Calculated properties

## MoSi2 (space group I4/mmm), vacancies created by randomly removing Si atoms, 3.2 defects per 100 lattice sites, i.e. 5% of the Si sublattice
PBEsol results
closest Mo···Mo contact: 3.10 angstrom
d_min(Mo–Si): 2.51 angstrom
closest Si···Si contact: 2.51 angstrom